Simulation summary

Q: What does HSE06-D3(BJ)//r²SCAN+rVV10 give for the ligand transfer F* + SiHCl(CH3)2 → Cl* + SiHF(CH3)2, which hands Cl to a top Zr atom (originally bonded to 6 F) on non-crystalline ZrF4 (A = 1.39 nm² per surface cell) (remark: r2SCAN+rVV10 missed its lab check on barriers; one site of one small amorphous model)?
A: The activation barrier (from the adsorbed state) is 0.82 eV, the transition-state energy (relative to the separated reactants) is 0.06 eV, the reverse barrier (from the adsorbed products) is 0.89 eV and the overall barrier (largest rise from any state to a later one, desorption included) is 0.82 eV.

Task: estimate the harmonic transition-state theory on r²SCAN+rVV10//rev-vdW-DF2 result for the reaction SiH3F* → SiH3* + F* on Si-terminated ZrSi2(021) (axes c < a < b) (remark: the same calculation in rev-vdW-DF2 missed its lab check on barriers; DFT didn't follow the whole path).
Answer: log10 of the forward rate constant in s⁻¹ (200 °C) 7.0, log10 of the forward rate constant in s⁻¹ (300 °C) 7.8, log10 of the forward rate constant in s⁻¹ (400 °C) 8.4, log10 of the backward rate constant in s⁻¹ (300 °C, per site at unit coverages) -2.1 and log10 of the reaction probability per collision from the gas (300 °C) -3.8

Task: estimate the HSE06-D3(BJ)//r²SCAN+rVV10 result for the reaction I* + H* → HI(g) (recombinative desorption) at the two atoms of one dimer (Ge-I and Ge-H) on otherwise Cl-terminated Si(001)-(2×1) (lateral cell size 2.36 nm²) (remark: its k-points omit Γ, so the gap may be too wide).
Answer: lowest unoccupied level of the slab (after the step, with any gaseous product gone, relative to vacuum) -4.80 eV

Task: estimate the HSE06 on r²SCAN geometries result for a Ga atom (bonded to 4 O; 3.72 Å from the defect) at interstitial H (charge -1; as H on metal; nearest metals Zn at 1.6 Å, Zn at 1.8 Å, Zn at 3.0 Å, Zn at 3.6 Å and Ga at 3.7 Å) in amorphous 3:1:2 indium-gallium-zinc oxide (remark: such values missed their lab check; a learned potential made the glass; usually not the lowest form at this charge; includes a lasting rearrangement of the glass).
Answer: quadrupole coupling C_Q of ⁷¹Ga 25.4 MHz

Task: estimate the LAK on r²SCAN geometries result for an O atom (bonded to 2 Ga and 1 Zn; 3.13 Å from the defect) at an O vacancy (charge +2; the missing O was bonded to 2 In and 1 Ga; nearest metals Ga at 2.4 Å, In at 2.4 Å, In at 2.4 Å, Zn at 3.0 Å and In at 3.6 Å) in amorphous 1:2:1 indium-gallium-zinc oxide (remark: such values missed their lab check; a learned potential made the glass).
Answer: quadrupole coupling C_Q of ¹⁷O -4.54 MHz

Task: estimate the r²SCAN ΔSCF on r²SCAN+rVV10 geometries result for an O atom (in OH; bonded to H, and to 2 Hf of the surface) of reacted H2O (split into OH (on Hf) and H (on N)) on aminated m-HfO2(001) with 3.8 bridging NH2/nm² and 3.8 bridging OH/nm² (surface coverage 0.95 nm⁻²) (remark: its lab check passed, but had no case like this; the surface is metastable, as it has a lower form; other products may be lower).
Answer: core-level O 1s binding energy (from the vacuum level of the adsorbate-free surface, calibrated to one measured line) 535.90 eV, core-level O 1s binding-energy shift (relative to the substrate's own line) 1.19 eV, initial-state part of the O 1s shift (relative to the substrate's own line) 0.09 eV and final-state (screening) part of the O 1s shift (relative to the substrate's own line) 1.10 eV

Task: estimate the HISS + one-dimensional multiphonon theory with HSE06 coupling result for the Ge_Al–V_O center in alpha-Al2O3 (No. 167) (spin magnetic moments of 1 and 0 μB in charge states -2 and -3, respectively) (remark: the same atoms are lower as another defect; a lower electronic state was found; such values missed their lab check badly, and real capture can be far faster).
Answer: direct multiphonon capture cross-section at 300 K (electron capture at charge -2) 1.8e-19 cm²

Task: estimate the transition-state theory with Eckart tunneling on CCSD(T)//ωB97X-D3(BJ) result for the gas-phase reaction WCl6 + HBr → WBrCl5 + HCl (remark: the same calculation in ωB97M-V missed its lab check on rates; its basis overbinds saddles with such heavy atoms, so the barrier is probably too low).
Answer: log10 of the rate constant in cm³ molecule⁻¹ s⁻¹ (100 °C, high-pressure limit) -28.3, log10 of the rate constant in cm³ molecule⁻¹ s⁻¹ (200 °C, high-pressure limit) -24.9, log10 of the rate constant in cm³ molecule⁻¹ s⁻¹ (300 °C, high-pressure limit) -22.6 and log10 of the rate constant in cm³ molecule⁻¹ s⁻¹ (400 °C, high-pressure limit) -21.0

Task: estimate the r²SCAN result for the Mg_Ga–O_As center in zincblende GaAs (lowest-energy structure taken separately for each charge).
Answer: lowest principal value of the elastic dipole (positive if it expands the crystal) (charge 0) -8.7 eV, middle principal value of the elastic dipole (positive if it expands the crystal) (charge 0) -6.7 eV and highest principal value of the elastic dipole (positive if it expands the crystal) (charge 0) 1.1 eV

Q: What does r²SCAN molecular dynamics give for one impact of a neutral 50 eV Ar atom on reconstructed clean β-Si3N4(0001) (projectile launched perpendicular to the surface, aimed to miss nitrogen 0.5 Å deep by 0.67 Å and silicon 0.9 Å deep by 1.64 Å, 0 K substrate, depths taken from the highest host atom, negative above it) (remark: one trajectory, not a mean)?
A: The gain in potential energy (at 494.5 fs) is 8.11 eV.

Task: estimate the r²SCAN result for an O atom (bonded to 2 In and 2 Zn; 3.89 Å from the defect) at two interstitial H from a split H2 (charge 0; as one H on metal and a hydroxyl; the metals nearest to either H are Zn at 1.7 Å, In at 2.1 Å, Zn at 2.5 Å, Zn at 2.5 Å and In at 2.7 Å) in amorphous InGaZnO4 cooled from the melt at 270 K/ps (remark: such values missed their lab check; a learned potential made the glass).
Answer: quadrupole coupling C_Q of ¹⁷O 4.01 MHz and field-gradient asymmetry η 0.44

Task: estimate the HSE06 on r²SCAN+rVV10 geometries result for Be-Ge codoped zincblende GaN with 8.33% and 8.33% of the cations replaced, respectively (stress-free, Ga40Be4Ge4N48 SQS supercell, one configuration) (remark: not checked against measurements).
Answer: energy relative to the wurtzite phase -1.5 meV per formula unit

Q: What does RPBE give for an O vacancy near the interface of SiO2 on polar 4H-SiC surfaces (1.2 Å into the amorphous SiO2 from interface 2, the C face, (000-1), of 4H-SiC against SiO2, total charge 0, reaction: among the atoms of Si-Si + H2, a step that breaks H-H and forms Si-H and Si-H) (remark: one path at one site in one model; a more direct path may be much lower; not checked against measurements)?
A: The energy of the transition state relative to the neutral site alone and H2 in the gas is 1.22 eV.

Task: estimate the rev-vdW-DF2 result for an ordered monolayer of the sulfonic acid C6H6O3S (R-SO3H → RSO3* + H*, R = phenyl, H* on a surface anion) on bare rutile SnO2(110) (surface density 3.11 molecules per nm², 2 in each cell) (remark: sensitive to the slab's thickness).
Answer: mean number of bonds to the surface 1.5 per molecule and mean bond length from the molecule's O to the surface's Sn 2.16 Å

Task: estimate the r²SCAN ΔSCF on r²SCAN+rVV10 geometries result for a C atom (bonded to 3 H and In; C-In 2.11 Å) of intact adsorbed InMe3 on F-covered AlN(0001) (3 F per 4 topmost Al) (surface coverage 1.00 nm⁻²) (remark: not checked against measurements; the slab has an unscreened polarization field; partly dissociated, with a bond stretched by over 18%; at best metastable, as a reacted form is lower; a bond of the surface opens).
Answer: core-level C 1s binding-energy shift (relative to C bonded to 3 H and In in gaseous InMe3) 1.30 eV, initial-state part of the C 1s shift (relative to C bonded to 3 H and In in gaseous InMe3) 2.26 eV and final-state (screening) part of the C 1s shift (relative to C bonded to 3 H and In in gaseous InMe3) -0.96 eV

Task: estimate the RPBE + transition-state theory with r²SCAN vibrations result for a single W adatom on the Si-terminated C11b WSi2(112) surface (surface atoms displaced to the lowest-energy structure found in the as-cut cell) (remark: the same calculation in r2SCAN missed its lab check on pure metals' adatoms; its lowest form is W on Si's site plus Si adatom; a lower path may exist; may depend on the cell's size; uses lower magnetic states in which it wasn't relaxed; this form of the face wouldn't be stable in equilibrium).
Answer: log10 of the defect's own diffusion coefficient in cm²/s at 300 °C (across [11-1]) -12.8